Computed values

formula  case  functional  remark  initial-state In 1s binding-energy shift (relative to its element's mean in the defect-free film) [eV]  initial-state In 1s binding-energy shift (relative to the same atom without the defect) [eV]
InGaZnO4 in the amorphous phase  In atom (bonded to 6 O; 2.76 Å from the defect) at an O vacancy (charge 0; the missing O was bonded to 3 In and 1 Ga; nearest metals In at 1.5 Å, In at 2.1 Å, Ga at 2.5 Å, In at 2.8 Å and Ga at 3.5 Å)  r²SCAN  not checked against measurements; a learned potential made the glass; with the core hole its sign may differ  0.46  0.12